Calculated properties

crystal & symmetry & functional & result \\
\hline
Na2(SH)Br & P21/m & r2SCAN & mean atoms-in-molecules (AIM) basin volume for Na 9.7 Å^3; mean atoms-in-molecules (AIM) basin volume for H 6.3 Å^3; mean atoms-in-molecules (AIM) basin volume for S 36.1 Å^3; mean atoms-in-molecules (AIM) basin volume for Br 42.1 Å^3 \\
C19H14IN & P-1 & r2SCAN+rVV10 shifted to the HSE06 gap & direct optical absorption onset E$_{onset}$ at 1 μm⁻¹ 3.02 eV; calculated excess of the optical onset over the energy gap 0.01 eV; direct optical absorption onset E$_{onset}$ at 10 μm⁻¹ 3.03 eV; α$_{dir}$(589 nm) 0.00 per μm; photovoltaic efficiency limit of a 0.5 μm film from direct optical transitions 4.3 % \\
Co$_{2}$MnPaO$_{6}$ & P1, No. 1 & r2SCAN+U & m*$_{h}$ (12° off [01$\bar{1}$]) 1.2 m₀; m*$_{h}$ (11° off [1$\bar{1}$$\bar{1}$]) 2.3 m₀; hole mass 15° off the a-axis 3.7 m₀ \\
FeAlO$_{4}$ & I4$_{1}$md, No. 109 & r2SCAN+U & iron electric field gradient (V$_{zz}$) -2.04 ×10²¹ V/m²; electric field gradient asymmetry η at the iron nucleus 0.69; aluminum electric field gradient (V$_{zz}$) -0.68 ×10²¹ V/m²; electric field gradient asymmetry η at the aluminum nucleus 0.37; magnitude of C$_{Q}$(Al) 2.40 MHz; highest Al NQR frequency 0.702 MHz \\
CeYCu$_{2}$O$_{2}$Te$_{2}$ & P4mm, No. 99 & r2SCAN & oxygen electric field gradient (V$_{zz}$) -1.16 ×10²¹ V/m²; electric field gradient asymmetry η at the oxygen nucleus 0.37; magnitude of C$_{Q}$(O) 0.721 MHz; highest O NQR frequency 0.211 MHz \\
Hf$_{6}$MoPt & I4/mmm, No. 139 & r2SCAN & mean Bader charge on hafnium atoms 0.54 e; mean Bader charge on molybdenum atoms -1.03 e; mean Bader charge on platinum atoms -2.20 e \\
MnIrGa & P$\bar{6}$2m, No. 189 & r2SCAN & net spin moment 0.00 Bohr magnetons per atom \\
Ca$_{2}$Cu$_{4}$AuAs$_{3}$ & P$\bar{4}$m2, No. 115 & r2SCAN & CIE L* 72; color coordinate a* 6; CIE 1976 b* coordinate 6; chroma (C*$_{ab}$) 9 \\
K2NaDyF6 & I4/m & r2SCAN & E(VB) − E(VB−1) 0.00 eV \\
Ca$_{2}$Si$_{3}$ & Cmcm, No. 63 & r2SCAN & interband imaginary permittivity ε″ at 3 eV 12; interband imaginary permittivity ε″ at 5 eV 7.1 \\
Rb$_{2}$ZrCl$_{2}$F$_{4}$ & C2/m, No. 12 & r2SCAN + SOC & spin-splitting energy ΔE (VB) 0.00 meV; valence-band spin-splitting coefficient α 0.00 eV Å; magnitude of the conduction-band spin splitting 0.00 meV; conduction-band spin-splitting coefficient α 0.00 eV Å \\
Cs2Pa2USe6 & C2/m & r2SCAN+rVV10 & calculated band gap of the insulating spin channel 2.91 eV \\